Computed values

r2SCAN+rVV10 predicts that SiH3(NiPr2) on amorphous SiO2 with 4.1 Si-CH3 groups/nm² (coverage 0.69 per nm², intact) (remark: one small patch, and a learned potential made the glass) has a closest nonbonded contact between adsorbate H and surface O of 2.48 Å and a maximum adsorption-induced Si–H bond length change of -0.012 Å.

r2SCAN+rVV10 predicts that H2 on 4H-polytype SiC(0001) whose top Si atoms each carry one OH (coverage 1.02 per nm², intact) (remark: an idealized termination) has a closest nonbonded contact between adsorbate H and surface O of 2.63 Å and a largest change in H-H bond length on adsorption of 0.003 Å.

r2SCAN+rVV10 gives CHF3 adsorbed on hydroxylated α-Al2O3(0001), with 15.3 bridging OH per nm² (coverage 0.73 per nm², intact) a closest nonbonded contact between adsorbate H and surface O of 2.23 Å, a maximum adsorption-induced C–F bond length change of 0.015 Å and a maximum adsorption-induced C–H bond length change of -0.003 Å.